Calculations on a Sb dopant on a Ge site (site 1 of 5) in monoclinic Ge₅Si₇ [Pm] (1 in every 10 substituted) with DFT-HSE06 yield a calculated widest DOS gap near the Fermi level EF of 0.894 eV and a calculated gap between the highest occupied and lowest unoccupied levels of 0.000 eV. Calculations on orthorhombic Mg₃Cd₃Zn₂O₈ [Amm2] with DFT-HSE06 yield a calculated widest DOS gap near the Fermi level EF of 2.016 eV and a calculated gap between the highest occupied and lowest unoccupied levels of 2.016 eV. Calculations on a Ge dopant on an Al site in monoclinic WAlO₄ [C2/m] (1 in every 6 substituted) with DFT-HSE06 (remark: doubtful: two programs disagree under PBEsol) yield a calculated widest DOS gap near the Fermi level EF of 1.125 eV and a net μ_spin per cell of 1 μB. With DFT-HSE06, we obtain for a neutral vacant As site (next to 4 Al) in monoclinic InAl₅As₆ [C2] (cell size N_atoms = 48) a calculated widest DOS gap near the Fermi level EF of 0.879 eV, a calculated gap between the highest occupied and lowest unoccupied levels of 0.660 eV, a net μ_spin per cell of 1 μB and a maximum site-projected spin moment of 0.089 μB.